According to r2SCAN, GaAu5Sc6 (space group Cmmm, #65) has a mean density of states in a window of roughly ±0.4 eV centred on EF of 0.630 states/eV per atom.
According to r2SCAN, the (010) surface plane of AlWO4 (space group P2_1/c, #14) (4.5 Å thick layer) has a work function of 4.69 eV.
At the HSE06 level, a lead dopant on a silicon site in ThSi2-type yttrium disilicide (space group I4_1/amd, #141) (site fraction 1/20) (remark: doubtful: it includes the strain energy of another functional's geometry) shows a ΔE_sub of 1.47 eV.
At the HSE06 level, the (100) surface plane of AuPtLaSi2 (space group P4/nmm, #129) (6.5 Å thick layer) (remark: doubtful) shows a work function of 4.04 eV.
According to HSE12s, a ruthenium dopant on a copper site in SnCu3 (space group P6_3/mmc, #194) (site fraction 1/18) has a mean density of states in a window of roughly ±0.4 eV centred on EF of 0.256 states/eV per atom.
At the LDA level, Sr substituting for K in vacancy-ordered double perovskite K2TiCl6 (space group Fm-3m) (1 in 8) shows a total spin moment per cell of 1 Bohr magnetons and a highest spin moment of any atom of 0.231 Bohr magnetons.
According to r²SCAN-L, Pt2Nb3Zr3 (space group R32, #155) (remark: doubtful) has a ΔE_mix vs. Pm-3n Nb3Pt and Pm-3n Zr3Pt of -12.41 meV/atom.
At the MACE-MPA-0 (machine-learned potential) level, Cs4TeSSe4 (space group Cm, #8) shows an incompressibility of 12 GPa.
According to r2SCAN, the (110) surface plane of ZnNi2Mn (space group Fm-3m, #225) (4.0 Å thick layer) has an average nearest-neighbour interatomic distance of 2.453 angstrom, a slab thickness between the outermost nuclei of 2.588 angstrom and a minimum nearest-neighbour distance of 2.450 angstrom.
According to r²SCAN+D3(BJ)-ATM+SOC, a chlorine dopant on an oxygen site (site 3 of 3) in Ag9Ge2O8I (space group C2/m, #12) (site fraction 1/16) has a mean density of states in a window of roughly ±0.4 eV centred on EF of 0.054 states/eV per atom.
According to PBEsol, Cl substituting for Te in Cu2AlTeSe2 (space group Cm) (1 in 6) has a mean density of states in a window of roughly ±0.4 eV centred on EF of 0.457 states/eV per atom.
At the PBEsol level, AuNiTe4 (space group P2/m, #10) shows a volume of 23.8 A^3/atom.
At the r²SCAN+SOC level, Ru3Hf3Ge2Si (space group P-62m, #189) shows a volume of 15.9 A^3/atom.
At the r2SCAN level, Sc5CCl8 (space group C2/m, #12) shows a mean density of states in a window of roughly ±0.4 eV centred on EF of 0.338 states/eV per atom.
According to r²SCAN+D3(BJ), a hafnium dopant on a gallium site (site 1 of 2) in 2H epsilon-gallium selenide (site fraction 1/16) has a total spin moment per cell of 1 Bohr magnetons and a highest spin moment of any atom of 0.333 Bohr magnetons.
According to r2SCAN, CuPt2Ti (space group P4/mmm, #123) has a mean density of states in a window of roughly ±0.2 eV centred on EF of 0.353 states/eV per atom and a mean Fermi velocity ⟨vF⟩ of 5.442 10⁵ m/s.
At the PBEsol+SOC level, the (10-10) surface of MnCoGe (space group P63/mmc) (3.5 Å film) shows a total magnetic moment per atom of 1.35 μ_B/atom.
At the r2SCAN level, a (100) film of NbW8 (about 10 Å thick, with Ta for the outermost W) shows a work function of 4.24 eV.
According to r²SCAN+rVV10, W2CuZnS8 (space group C2, #5) has an average bond length from Zn to its 4 closest atoms of 2.329 angstrom and an average bond length from Cu to its 4 closest atoms of 2.265 angstrom.
At the r2SCAN level, the (001) surface of LaIrGe2 (space group Cmcm) (8.7 Å film) shows a surface energy γ of 1.13 J/m2.
At the HSE06 level, a niobium dopant on a hafnium site (next to 4 C and 1 N) in Hf8C4N3 (space group C2/m, #12) (site fraction 1/16) shows a mean density of states in a window of roughly ±0.4 eV centred on EF of 0.189 states/eV per atom.
According to r2SCAN, InTl3Cu4Te8 (space group C2, #5) (remark: doubtful: it includes the strain energy of another functional's geometry) has a ΔHf of -0.22 eV/atom.
Measurements on LaFeO3 (orthorhombic perovskite, Pbnm, Pnma) find a density of 6.705 g/cm³ (powder, XRD Rietveld refinement). According to r2SCAN, rhombohedral lanthanum ferrite has an a of 5.606 angstrom, a c-axis length of 13.42 angstrom, a D_calc of 6.621 g/cc, an average nearest-neighbour interatomic distance of 2.086 angstrom and an average bond length from La to its 9 closest atoms of 2.659 angstrom.
At the r2SCAN level, NiPt2Hf (space group P4/mmm, #123) shows a mean density of states in a window of roughly ±0.4 eV centred on EF of 0.249 states/eV per atom.